Relaxed structures from a DFT study of these cases:
- a C vacancy with 2 N in place of 2 Si beside it near the interface of SiO2 on the polar faces of 4H-SiC
- a C vacancy near the interface of SiO2 on the polar faces of 4H-SiC

They can include metastable forms and reference structures, such as a clean host or a free molecule. Learned potentials proposed many of the starting structures, and made any amorphous part.

A periodic cell (C90H8N2O63Si118, charge +3, net moment 1 μB), relaxed in r2SCAN:
281
Lattice="11.0972 0 0 -0.4268 11.089 0 -0.8096 0.6209 25.9901" pbc="T T T"
C 4.048 4.633 0.512
C 3.158 7.628 0.632
C 4.922 1.632 0.659
C 0.96 5.303 0.737
C 6.144 6.863 0.713
C 8.262 9.031 0.711
C 10.837 0.117 0.77
C 7.947 1.042 0.75
C 1.874 2.384 0.774
C 9.999 3.051 0.795
C 7.02 3.891 0.793
C 9.172 6.069 0.827
C 0.172 8.292 0.817
C 5.292 9.816 0.798
C 2.306 10.563 0.769
Si 3.617 2.899 1.233
Si 2.744 5.856 1.167
Si 5.724 5.131 1.295
Si 4.864 8.085 1.336
Si 1.886 8.821 1.344
Si 7.021 10.323 1.275
Si 1.446 0.662 1.38
Si 6.582 2.175 1.354
Si 0.591 3.58 1.385
Si 8.726 4.317 1.394
Si -0.236 6.587 1.44
Si 7.84 7.324 1.353
Si 9.97 9.504 1.377
Si 4.022 11.044 1.366
Si 9.621 1.366 1.501
C 2.743 5.848 3.141
C 3.611 2.901 3.179
C 5.718 5.113 3.214
C 4.867 8.074 3.237
C 1.897 8.809 3.247
C 7.021 10.314 3.212
C 1.457 0.669 3.273
C 6.584 2.153 3.257
C 0.606 3.609 3.278
C 8.723 4.355 3.281
C -0.23 6.572 3.305
C 7.864 7.321 3.25
C 9.988 9.524 3.272
C 4.026 11.039 3.261
C 9.589 1.389 3.351
Si 5.302 3.389 3.847
Si 2.329 4.13 3.815
Si 4.441 6.343 3.831
Si 6.58 8.574 3.842
Si 6.161 0.433 3.869
Si 3.173 1.181 3.855
Si 0.201 1.894 3.926
Si 8.286 2.632 3.899
Si 10.432 4.844 3.895
Si 7.428 5.596 3.856
Si 1.489 7.077 3.853
Si 9.572 7.806 3.887
Si 3.597 9.311 3.872
Si 0.609 10.027 3.881
Si 8.713 10.75 3.905
C 2.33 4.134 5.742
C 6.161 0.426 5.792
C 3.174 1.179 5.775
C 0.194 1.891 5.819
C 8.284 2.63 5.808
C 5.309 3.383 5.777
C 10.428 4.848 5.795
C 7.436 5.597 5.768
C 4.453 6.348 5.764
C 1.487 7.081 5.766
C 9.576 7.808 5.783
C 6.58 8.571 5.761
C 3.601 9.316 5.792
C 0.613 10.029 5.792
C 8.708 10.753 5.805
Si 1.48 0.659 6.41
Si 9.571 1.388 6.395
Si 6.574 2.14 6.401
Si 3.598 2.902 6.367
Si 0.631 3.628 6.376
Si 8.713 4.362 6.381
Si 5.732 5.112 6.371
Si 2.753 5.851 6.379
Si -0.223 6.582 6.37
Si 7.859 7.332 6.362
Si 4.878 8.079 6.387
Si 1.9 8.807 6.401
Si 10.001 9.529 6.399
Si 7 10.279 6.416
Si 4.026 11.045 6.396
C 1.493 0.655 8.328
C 9.572 1.382 8.284
C 3.589 2.917 8.279
C 0.634 3.629 8.267
C 8.717 4.353 8.31
C 5.739 5.108 8.302
C 2.751 5.853 8.29
C -0.216 6.584 8.261
C 7.857 7.334 8.252
C 4.879 8.087 8.31
C 1.909 8.811 8.318
C 10.002 9.531 8.298
C 6.989 10.282 8.345
C 4.029 11.064 8.334
C 6.574 2.119 8.379
Si 10.043 3.094 8.847
Si 9.161 6.127 8.828
Si 1.895 2.399 8.908
Si 6.994 3.845 8.857
Si 4.019 4.632 8.906
Si 1.047 5.347 8.907
Si 6.164 6.85 8.895
Si 3.18 7.568 8.927
Si 0.195 8.304 8.905
Si 8.287 9.043 8.908
Si -0.653 11.252 8.908
Si 7.896 0.892 8.966
Si 4.827 1.708 8.953
Si 5.264 9.822 8.967
Si 2.369 10.523 8.966
C 10.057 3.054 10.717
C 9.156 6.118 10.684
N 8.052 0.779 10.761
C 1.931 2.387 10.814
C 4.039 4.613 10.815
C 1.048 5.327 10.828
C 6.171 6.837 10.8
C 3.192 7.551 10.845
C 0.192 8.295 10.806
C 8.258 9.042 10.809
C -0.606 11.247 10.803
C 6.952 3.711 10.868
C 5.164 9.902 10.939
C 2.524 10.505 10.924
Si 8.834 4.357 11.126
Si 1.544 0.649 11.404
Si 9.612 1.373 11.425
Si 3.664 2.855 11.373
Si 5.698 5.153 11.437
Si -0.246 6.559 11.409
Si 7.882 7.304 11.407
Si 1.905 8.772 11.443
Si 10.005 9.537 11.4
Si 7.005 10.321 11.411
Si 0.631 3.601 11.458
Si 2.754 5.83 11.466
Si 4.879 8.068 11.489
C 3.929 10.61 11.576
C 6.683 2.74 11.767
C 8.761 4.374 12.84
C 6.589 2.259 13.065
C 1.491 0.647 13.238
N 4.01 10.924 13.175
C 5.81 5.117 13.281
C -0.283 6.543 13.311
C 7.898 7.286 13.297
C 1.871 8.785 13.314
C 9.999 9.564 13.266
C 7.011 10.323 13.288
C 9.588 1.45 13.411
C 3.63 2.85 13.396
C 0.576 3.617 13.396
C 2.793 5.842 13.374
C 4.92 8.072 13.425
Si 6.14 0.447 13.761
Si 7.648 5.467 13.825
Si 3.159 1.099 13.879
Si 8.457 2.923 13.886
Si 5.309 3.47 13.934
Si 10.232 4.815 13.878
Si 1.417 7.052 13.931
Si 9.595 7.827 13.866
Si 0.597 10.032 13.898
Si 8.729 10.793 13.941
Si 0.268 1.87 13.996
Si 2.254 4.169 14.037
Si 4.545 6.313 13.962
Si 6.665 8.546 13.976
Si 3.527 9.135 14.051
C 8.739 4.428 15.169
O 5.949 0.667 15.345
H 1.246 7.128 15.373
O 3.05 0.831 15.486
O 5.559 3.611 15.542
O 9.541 7.962 15.486
O 0.633 10.201 15.532
O 0.573 1.689 15.608
O 2.011 4.431 15.641
O 4.823 6.154 15.566
O 7.003 8.604 15.587
O 8.721 10.546 15.557
O 3.335 8.939 15.652
Si 8.506 9.038 16.15
Si 1.574 0.518 16.204
H 8.708 4.412 16.255
Si 5.215 4.889 16.524
Si 6.198 0.786 16.991
O 2.46 6.707 17.042
Si 2.412 5.091 17.09
Si 3.062 8.211 17.13
O 7.524 1.691 17.185
O 3.895 4.51 17.36
O 6.303 5.261 17.633
O 5.975 10.374 17.575
O 4.92 1.526 17.657
O 8.814 8.995 17.699
O 4.519 8.142 17.784
O 1.285 11.498 17.8
O 10.012 1.505 17.933
O 2.037 9.065 18.028
O 1.509 4.562 18.308
Si 8.581 2.113 18.357
H -0.332 1.787 18.465
O 8.688 3.742 18.463
Si 5.595 9.088 18.523
O 8.952 6.464 18.619
Si 8.421 7.976 18.901
O 6.807 8.097 18.911
Si 1.486 10.302 18.933
Si 4.574 2.229 19.098
O 3.005 2.599 19.225
Si 5.908 5.047 19.248
O 5.502 3.496 19.382
Si 8.717 5.061 19.424
Si 1.895 3.687 19.642
O 0.059 10.054 19.631
O 8.046 1.444 19.736
H 4.852 5.954 19.685
O 4.962 9.638 19.879
O 0.526 2.946 20.128
O 7.259 5.245 20.107
O 2.548 10.614 20.122
O 4.973 1.168 20.227
O 9.074 8.542 20.244
O 9.839 4.842 20.553
Si 4.099 10.767 20.625
Si 10.08 9.682 20.797
O 2.421 4.633 20.864
Si 8.61 1.149 21.232
Si -0.521 3.57 21.244
O 9.196 10.966 21.232
O 9.501 2.45 21.645
O 1.039 6.682 21.752
O -0.234 9.025 22.051
O 7.325 0.931 22.201
Si 1.635 5.229 22.169
O 4.531 10.653 22.175
O 0.399 4.177 22.446
Si 0.19 7.638 22.752
Si 5.606 11.507 23.062
O 9.963 6.798 23.209
O 2.511 5.471 23.507
O 5.183 1.536 23.827
O 1.142 7.925 24.037
O 8.82 4.469 24.113
O 4.136 3.698 24.244
O 9.737 2.034 24.308
O 5.062 5.995 24.319
O 3.932 8.197 24.277
O 6.676 8.236 24.297
O 2.382 10.132 24.344
O 8.698 10.375 24.341
O 6.145 10.64 24.3
O -0.015 11.243 24.342
O 2.596 1.605 24.387
Si 9.582 5.885 24.48
Si 3.669 5.169 24.606
Si 4.065 2.2 24.755
Si 5.31 7.516 24.826
Si 2.434 8.573 24.763
Si 7.306 9.668 24.838
Si 1.485 11.33 24.909
Si 9.615 11.632 24.886
Si 8.78 3.125 25.048
O 7.426 2.142 25.343
O -0.101 5.664 25.298
O 8.55 6.775 25.372
H 0.984 3.017 25.667
H 6.239 4.498 25.688
H -0.656 8.864 25.711
H 4.452 10.449 25.694

A periodic cell (C90H8N2O63Si118, charge +3, net moment 1 μB), relaxed in r2SCAN:
281
Lattice="11.0972 0 0 -0.4268 11.089 0 -0.8096 0.6209 25.9901" pbc="T T T"
C 4.043 4.639 0.515
C 3.154 7.634 0.636
C 4.916 1.638 0.663
C 0.955 5.308 0.74
C 6.14 6.87 0.715
C 8.259 9.037 0.715
C 10.833 0.123 0.774
C 7.942 1.048 0.753
C 1.868 2.389 0.776
C 9.994 3.057 0.797
C 7.015 3.896 0.795
C 9.168 6.075 0.83
C 0.168 8.299 0.821
C 5.287 9.823 0.802
C 2.3 10.569 0.773
Si 3.61 2.904 1.236
Si 2.739 5.862 1.169
Si 5.72 5.138 1.296
Si 4.86 8.091 1.34
Si 1.882 8.827 1.348
Si 7.017 10.329 1.277
Si 1.441 0.669 1.385
Si 6.577 2.181 1.356
Si 0.586 3.586 1.388
Si 8.721 4.324 1.395
Si -0.24 6.594 1.443
Si 7.836 7.33 1.357
Si 9.966 9.51 1.38
Si 4.016 11.05 1.369
Si 9.617 1.373 1.503
C 2.739 5.854 3.144
C 3.604 2.905 3.182
C 5.714 5.12 3.212
C 4.864 8.081 3.242
C 7.018 10.321 3.214
C 1.453 0.677 3.281
C 6.578 2.159 3.258
C 0.601 3.616 3.281
C 8.719 4.364 3.281
C -0.233 6.581 3.308
C 7.86 7.329 3.253
C 1.893 8.816 3.252
C 9.985 9.532 3.276
C 4.02 11.044 3.264
C 9.585 1.397 3.353
Si 5.294 3.398 3.843
Si 2.324 4.137 3.818
Si 4.438 6.348 3.832
Si 6.578 8.582 3.846
Si 6.154 0.437 3.869
Si 3.17 1.185 3.862
Si 0.195 1.902 3.929
Si 8.281 2.642 3.899
Si 10.428 4.853 3.897
Si 7.423 5.603 3.859
Si 1.485 7.084 3.856
Si 9.568 7.813 3.89
Si 3.594 9.317 3.876
Si 0.605 10.034 3.883
Si 8.71 10.76 3.906
C 2.325 4.141 5.744
C 6.153 0.428 5.791
C 3.172 1.178 5.793
C 0.186 1.902 5.827
C 8.275 2.641 5.803
C 5.295 3.393 5.763
C 10.424 4.86 5.792
C 7.432 5.606 5.769
C 4.451 6.351 5.762
C 1.485 7.09 5.774
C 9.574 7.818 5.786
C 6.58 8.582 5.766
C 3.599 9.319 5.801
C 0.61 10.037 5.797
C 8.709 10.766 5.805
Si 1.47 0.669 6.41
Si 9.559 1.404 6.399
Si 6.557 2.152 6.381
Si 3.592 2.909 6.371
Si 0.624 3.642 6.379
Si 8.71 4.372 6.386
Si 5.73 5.113 6.376
Si 2.753 5.856 6.382
Si -0.228 6.591 6.373
Si 7.856 7.34 6.367
Si 4.88 8.077 6.385
Si 1.897 8.816 6.4
Si 9.997 9.539 6.4
Si 7.004 10.294 6.415
Si 4.028 11.04 6.412
C 1.473 0.669 8.343
C 9.549 1.407 8.294
C 6.529 2.137 8.305
C 3.573 2.917 8.281
C 0.626 3.646 8.269
C 8.714 4.364 8.295
C 5.74 5.099 8.297
C 2.753 5.861 8.295
C -0.218 6.598 8.265
C 7.857 7.349 8.256
C 4.886 8.074 8.3
C 1.906 8.823 8.337
C 10.003 9.547 8.3
C 7.004 10.312 8.345
C 4.043 11.039 8.404
Si 9.155 6.132 8.832
Si 7.831 0.971 8.943
Si 1.878 2.421 8.911
Si 10.034 3.12 8.858
Si 6.997 3.821 8.885
Si 4.025 4.63 8.909
Si 1.047 5.362 8.911
Si 6.171 6.829 8.897
Si 3.189 7.575 8.923
Si 0.186 8.315 8.91
Si 8.292 9.063 8.911
Si 2.346 10.541 8.926
Si -0.69 11.273 8.913
Si 4.816 1.715 8.964
Si 5.328 9.77 8.976
C 10.066 3.103 10.728
C 9.156 6.138 10.688
C 1.89 2.411 10.816
C 7.006 3.633 10.817
C 4.049 4.595 10.815
C 1.06 5.358 10.832
C 6.186 6.773 10.795
C 3.216 7.581 10.838
C 0.191 8.319 10.812
C 8.287 9.095 10.81
N 5.456 9.617 10.762
C -0.696 11.28 10.813
C 7.753 1.101 10.916
C 2.434 10.562 10.984
Si 8.78 4.365 11.122
Si 3.623 2.852 11.384
Si 5.781 5.03 11.405
Si -0.258 6.564 11.42
Si 7.875 7.316 11.404
Si 4.94 8.047 11.444
Si 9.996 9.554 11.421
Si 6.96 10.297 11.425
Si 1.389 0.752 11.46
Si 9.585 1.466 11.496
N 6.96 2.289 11.53
Si 0.61 3.645 11.472
Si 2.776 5.833 11.466
Si 1.883 8.709 11.486
C 3.397 10.847 11.891
C 8.741 4.363 12.839
C 6.652 2.207 13.041
C 3.911 10.978 13.144
C 5.818 5.092 13.249
C 1.422 0.69 13.281
C -0.303 6.54 13.318
C 7.886 7.282 13.295
C 1.831 8.771 13.333
C 9.984 9.57 13.28
C 6.969 10.27 13.293
C 3.603 2.89 13.393
C 0.557 3.632 13.41
C 2.781 5.857 13.367
C 4.915 8.062 13.393
C 9.565 1.467 13.453
Si 6.172 0.478 13.759
Si 5.36 3.416 13.848
Si 7.63 5.455 13.815
Si 8.381 2.91 13.887
Si 10.193 4.809 13.884
Si 4.554 6.281 13.924
Si 1.39 7.036 13.944
Si 9.576 7.824 13.871
Si 0.566 10.049 13.927
Si 8.695 10.791 13.939
Si 3.072 1.198 13.956
Si 0.204 1.901 14.047
Si 2.244 4.191 14.033
Si 6.65 8.524 13.987
Si 3.499 9.086 14.058
C 8.699 4.422 15.167
O 5.965 0.663 15.353
H 1.238 7.116 15.389
O 5.577 3.562 15.476
O 4.833 6.118 15.529
O 9.53 7.965 15.49
O 2.975 0.943 15.559
O 1.991 4.449 15.635
O 6.982 8.568 15.602
O 0.626 10.225 15.557
O 8.676 10.535 15.553
O 0.491 1.707 15.66
O 3.325 8.921 15.658
Si 8.48 9.026 16.156
Si 1.511 0.553 16.255
H 8.667 4.426 16.253
Si 5.229 4.83 16.463
Si 6.212 0.782 16.992
Si 2.43 5.079 17.083
O 2.481 6.695 17.054
Si 3.062 8.204 17.143
O 7.537 1.687 17.196
O 3.906 4.464 17.309
O 6.312 5.206 17.582
O 5.994 10.371 17.583
O 4.931 1.512 17.665
O 8.807 8.994 17.702
O 4.521 8.151 17.789
O 1.245 11.499 17.843
O 10.016 1.474 17.994
O 2.031 9.064 18.031
O 1.532 4.559 18.309
Si 8.582 2.108 18.374
H -0.337 1.771 18.531
O 8.708 3.735 18.465
Si 5.603 9.089 18.529
O 8.963 6.463 18.616
Si 8.42 7.97 18.904
O 6.805 8.084 18.912
Si 1.478 10.289 18.953
Si 4.576 2.22 19.1
O 3.007 2.591 19.232
Si 5.907 5.035 19.198
O 5.499 3.49 19.382
Si 8.718 5.06 19.419
Si 1.901 3.685 19.647
H 4.848 5.952 19.605
O 0.056 10.028 19.653
O 8.024 1.457 19.755
O 4.971 9.638 19.886
O 0.524 2.955 20.128
O 7.248 5.249 20.072
O 2.549 10.598 20.134
O 4.967 1.165 20.238
O 9.062 8.534 20.254
O 9.825 4.843 20.565
Si 4.101 10.761 20.632
Si 10.066 9.674 20.81
O 2.422 4.633 20.869
Si 8.604 1.152 21.241
Si -0.524 3.573 21.246
O 9.183 10.963 21.234
O 9.507 2.446 21.651
O 1.037 6.687 21.757
O -0.252 9.026 22.071
O 7.324 0.936 22.219
Si 1.633 5.232 22.17
O 4.533 10.648 22.183
O 0.396 4.181 22.449
Si 0.185 7.637 22.759
Si 5.601 11.508 23.07
O 9.959 6.795 23.212
O 2.507 5.475 23.511
O 5.175 1.537 23.832
O 1.138 7.925 24.045
O 8.811 4.474 24.117
O 4.134 3.704 24.249
O 9.733 2.041 24.313
O 5.057 6.002 24.323
O 3.927 8.204 24.281
O 6.672 8.242 24.3
O 2.375 10.136 24.348
O 8.693 10.382 24.345
O 6.139 10.645 24.313
O -0.021 11.248 24.346
O 2.589 1.612 24.392
Si 9.577 5.887 24.484
Si 3.665 5.174 24.608
Si 4.059 2.205 24.758
Si 5.305 7.522 24.828
Si 2.429 8.578 24.767
Si 7.302 9.673 24.843
Si 1.479 11.335 24.912
Si 9.61 11.638 24.889
Si 8.773 3.13 25.051
O 7.42 2.147 25.346
O -0.106 5.665 25.303
O 8.548 6.782 25.376
H 0.976 3.021 25.671
H 6.235 4.502 25.689
H -0.659 8.871 25.714
H 4.446 10.455 25.699

A periodic cell (C90H8N2O63Si118, charge +2), relaxed in r2SCAN:
281
Lattice="11.0972 0 0 -0.4268 11.089 0 -0.8096 0.6209 25.9901" pbc="T T T"
C 4.045 4.602 0.516
C 3.153 7.592 0.632
C 7.944 1.012 0.748
C 4.916 1.602 0.659
C 0.957 5.271 0.736
C 6.139 6.829 0.712
C 8.254 9 0.705
C 10.832 0.084 0.767
C 1.871 2.352 0.774
C 9.998 3.02 0.794
C 7.014 3.856 0.795
C 9.166 6.035 0.824
C 0.163 8.256 0.812
C 5.287 9.784 0.792
C 2.3 10.528 0.767
Si 3.612 2.866 1.24
Si 2.739 5.82 1.174
Si 5.72 5.096 1.303
Si 4.859 8.051 1.334
Si 1.877 8.785 1.341
Si 7.015 10.292 1.274
Si 1.441 0.629 1.379
Si 6.577 2.142 1.359
Si 0.589 3.549 1.389
Si 8.721 4.284 1.397
Si -0.243 6.551 1.44
Si 7.834 7.29 1.352
Si 9.962 9.47 1.372
Si 4.016 11.01 1.365
Si 9.616 1.335 1.5
C 2.737 5.807 3.144
C 3.607 2.863 3.183
C 5.711 5.074 3.217
C 7.856 7.284 3.245
C 4.861 8.036 3.229
C 1.885 8.768 3.239
C 7.012 10.28 3.208
C 1.45 0.635 3.269
C 9.581 1.357 3.347
C 6.574 2.115 3.258
C 0.603 3.576 3.281
C 8.716 4.318 3.281
C -0.241 6.533 3.302
C 9.979 9.488 3.264
C 4.016 11 3.257
Si 2.328 4.088 3.832
Si 4.436 6.306 3.835
Si 1.479 7.033 3.85
Si 6.574 8.538 3.839
Si 6.149 0.396 3.875
Si 3.166 1.145 3.858
Si 0.192 1.861 3.924
Si 8.274 2.597 3.907
Si 5.296 3.35 3.861
Si 10.422 4.805 3.903
Si 7.421 5.559 3.863
Si 9.563 7.769 3.885
Si 3.587 9.268 3.862
Si 0.599 9.991 3.873
Si 8.705 10.718 3.9
C 6.138 0.382 5.797
C 3.164 1.136 5.777
C 0.183 1.86 5.812
C 8.265 2.591 5.809
C 5.303 3.341 5.786
C 2.336 4.082 5.763
C 10.415 4.803 5.798
C 7.426 5.559 5.768
C 4.447 6.309 5.759
C 1.474 7.028 5.756
C 9.566 7.77 5.775
C 6.574 8.535 5.75
C 3.584 9.261 5.769
C 0.601 9.993 5.779
C 8.7 10.723 5.791
Si 1.464 0.628 6.396
Si 9.559 1.361 6.393
Si 6.561 2.095 6.432
Si 3.609 2.847 6.41
Si 0.627 3.59 6.391
Si 8.694 4.32 6.405
Si 5.723 5.075 6.389
Si 2.751 5.807 6.386
Si -0.24 6.536 6.368
Si 7.848 7.294 6.364
Si 4.874 8.04 6.379
Si 1.881 8.756 6.37
Si 9.986 9.496 6.388
Si 6.995 10.245 6.408
Si 3.996 10.977 6.387
C -0.239 6.535 8.249
C 7.846 7.303 8.246
C 1.458 0.639 8.314
C 9.562 1.367 8.271
C 3.631 2.827 8.348
C 0.641 3.594 8.277
C 8.683 4.309 8.318
C 5.723 5.077 8.295
C 2.754 5.806 8.289
C 4.879 8.056 8.298
C 1.87 8.738 8.28
C 9.986 9.505 8.278
C 6.991 10.258 8.316
C 3.965 10.951 8.322
C 6.551 2.058 8.393
Si 9.137 6.081 8.838
Si 1.915 2.375 8.944
Si 10.034 3.077 8.863
Si 6.94 3.805 8.943
Si 4.029 4.581 8.937
Si 1.044 5.319 8.909
Si 6.156 6.817 8.903
Si 3.184 7.533 8.905
Si 0.153 8.253 8.88
Si 8.276 9.014 8.901
Si 5.281 9.793 8.946
Si 2.252 10.448 8.905
Si -0.689 11.234 8.893
Si 7.899 0.869 8.968
Si 4.844 1.523 8.982
N 8.078 0.771 10.738
C 10.076 3.059 10.725
C 9.149 6.103 10.684
C 2.016 2.381 10.839
C 4.047 4.598 10.83
C 1.059 5.331 10.82
C 6.156 6.883 10.802
C 3.201 7.605 10.806
C 0.166 8.28 10.768
C 8.275 9.032 10.796
C -0.651 11.249 10.778
N 4.62 1.214 10.87
C 6.963 3.764 10.875
C 5.236 9.995 10.898
Si 8.775 4.326 11.134
Si 1.86 8.803 11.34
Si 1.433 0.708 11.376
Si 9.592 1.401 11.429
Si 5.717 5.155 11.449
Si -0.262 6.541 11.405
Si 7.886 7.301 11.407
Si 10.001 9.532 11.392
Si 7.08 10.342 11.419
Si 0.654 3.6 11.464
Si 2.766 5.842 11.461
Si 4.892 8.148 11.485
C 4.422 11.153 11.549
Si 3.837 2.85 11.577
C 6.271 2.934 11.853
C 8.794 4.411 12.847
C 4.118 11.09 13.091
C 1.535 0.673 13.194
C 6.661 2.389 13.2
C 1.921 8.885 13.201
C 10.036 9.585 13.25
C 5.82 5.178 13.314
C -0.251 6.576 13.3
C 7.921 7.322 13.293
C 7.068 10.385 13.286
C 9.626 1.482 13.39
C 0.606 3.658 13.392
C 2.812 5.91 13.36
C 4.952 8.127 13.393
C 3.621 2.954 13.497
Si 6.23 0.586 13.806
Si 7.67 5.493 13.83
Si 3.217 1.17 13.871
Si 8.428 2.939 13.867
Si 10.246 4.839 13.877
Si 1.456 7.141 13.853
Si 9.621 7.852 13.857
Si 3.604 9.291 13.938
Si 0.635 10.073 13.856
Si 8.777 10.829 13.928
Si 0.283 1.908 13.953
Si 5.348 3.516 14.005
Si 2.269 4.239 14.047
Si 4.572 6.385 13.953
Si 6.696 8.607 13.955
C 8.762 4.448 15.168
H 1.298 7.329 15.288
O 6.052 0.695 15.41
O 3.062 0.869 15.481
O 9.56 7.991 15.48
O 0.669 10.223 15.494
O 8.774 10.579 15.548
O 0.583 1.703 15.563
O 5.568 3.719 15.62
O 2 4.534 15.649
O 4.819 6.263 15.571
O 7.021 8.656 15.575
O 3.357 9.049 15.555
Si 8.527 9.074 16.132
Si 1.591 0.548 16.169
H 8.741 4.458 16.255
Si 5.215 5.015 16.549
Si 6.252 0.848 17.026
O 2.448 6.832 16.992
Si 3.093 8.327 17.029
Si 2.408 5.217 17.079
O 7.557 1.775 17.234
O 3.889 4.658 17.392
O 6.054 10.451 17.64
O 4.951 1.57 17.677
O 6.295 5.385 17.675
O 4.548 8.241 17.702
O 8.811 9.024 17.689
O 1.68 0.468 17.777
O 10.047 1.571 17.966
O 2.093 9.171 17.976
O 1.515 4.687 18.315
Si 8.616 2.176 18.393
H -0.286 1.867 18.472
O 8.713 3.8 18.52
Si 5.602 9.149 18.513
O 8.954 6.515 18.655
Si 8.41 8.028 18.901
O 6.796 8.146 18.936
Si 1.494 10.364 18.9
Si 4.58 2.296 19.093
O 3.006 2.674 19.188
Si 5.902 5.126 19.275
O 5.497 3.569 19.386
Si 8.716 5.121 19.469
Si 1.907 3.77 19.616
O 0.082 10.063 19.62
H 4.851 6.021 19.749
O 8.076 1.485 19.764
O 4.919 9.681 19.856
O 0.532 3.033 20.104
O 7.254 5.301 20.145
O 2.534 10.698 20.108
O 4.959 1.242 20.242
O 9.06 8.608 20.244
O 9.832 4.905 20.61
Si 4.088 10.829 20.606
Si -0.996 9.715 20.79
O 2.447 4.674 20.866
Si -0.506 3.62 21.246
Si 8.645 1.184 21.251
O 9.246 11.012 21.253
O 9.534 2.488 21.66
O 1.045 6.701 21.753
O -0.236 9.03 22.048
O 7.357 0.951 22.222
Si 1.656 5.255 22.17
O 4.54 10.693 22.154
O 0.428 4.198 22.454
Si 0.179 7.642 22.75
Si 5.622 11.517 23.055
O 9.958 6.789 23.209
O 2.524 5.501 23.513
O 5.204 1.537 23.843
O 1.121 7.918 24.046
O 8.83 4.44 24.109
O 4.088 3.672 24.233
O 9.742 2.003 24.308
O 5.072 5.955 24.328
O 3.924 8.15 24.277
O 6.667 8.209 24.295
O 2.392 10.098 24.348
O 8.694 10.345 24.339
O 6.144 10.614 24.278
O -0.015 11.206 24.342
O 2.6 1.562 24.382
Si 9.584 5.862 24.475
Si 3.665 5.15 24.612
Si 4.059 2.175 24.756
Si 5.307 7.48 24.828
Si 2.429 8.538 24.766
Si 7.297 9.643 24.832
Si 1.485 11.292 24.909
Si 9.615 11.6 24.885
Si 8.785 3.097 25.047
O 7.431 2.113 25.341
O -0.101 5.641 25.295
O 8.542 6.739 25.368
H 0.983 2.987 25.668
H 6.234 4.463 25.69
H -0.666 8.824 25.706
H 4.447 10.417 25.688
